Computed values

According to DFT (r2SCAN), Ti3Re2C4 (space group R-3m) has a magnetization M of 0.00 μ_B/atom.
According to r2SCAN+rVV10, Ba4Zr3TiS12 (space group P2_1/c) has a magnetization M of 0.00 μ_B/atom.
At the DFT (r2SCAN) level, LiCoSi2O6 (space group C2/c) shows a magnetization M of 0.00 μ_B/atom.
At the DFT (r2SCAN) level, Pd9Au2Hg2InSb2 (space group Amm2) shows a magnetization M of 0.00 μ_B/atom.
At the DFT (r2SCAN) level, CaLaIrSn (space group Pnma) (remark: the magnetic order is undecided) shows a magnetization M of 0.20 μ_B/atom.
According to DFT (r2SCAN), TaN (space group I4_1md) has a magnetization M of 0.00 μ_B/atom.
At the r2SCAN+rVV10 level, ZnNiF6 (space group R-3) shows a magnetization M of 0.00 μ_B/atom.
At the hybrid DFT (HSE06) level, ZnMnO2 (space group I4_1/amd) shows a magnetization M of 0.00 μ_B/atom.
According to DFT (r2SCAN), Ni2VPb (space group Pmmn) has a magnetization M of 0.00 μ_B/atom.
At the DFT (r2SCAN) level, VW12Pb (space group P4/nmm) (remark: the magnetic order is undecided) shows a magnetization M of 0.05 μ_B/atom.
At the r2SCAN+rVV10 level, Sr2Cd2Bi3 (space group C2/m) shows a magnetization M of 0.00 μ_B/atom.
According to DFT (r2SCAN), Ti2Ir2Au2Al (space group Amm2) (remark: the magnetic order is undecided) has a magnetization M of 0.00 μ_B/atom.